Calculated properties

compound & case & theory & remark & +1/0 CTL relative to the In0.5Ga0.5As VBM [eV] & 0/-1 CTL relative to the In0.5Ga0.5As VBM [eV] \\
\hline
regular As-As bond with added F near the interface of Al2O3 on As-terminated In0.5Ga0.5As(001) & 1.2 Å into the In0.5Ga0.5As from interface 1, the upper As-terminated (001) face of In0.5Ga0.5As against Al2O3 & r²SCAN & one site in one model; one charge is only metastable; the passivant doesn't stay bonded at the defect; includes a wider rearrangement of the stack; the same calculation in HSE06 missed its lab check & -0.87 & -0.27 \\